DFT results

formula; symmetry; method; result
Ti6RhCu; I4/mmm; rVV10; DOS near EF (about ±0.2 eV) 0.982 states/eV per atom
Ag1 Hg1 Ni2 Sc4; R-3m; DFT (PBEsol); bulk modulus K 104 GPa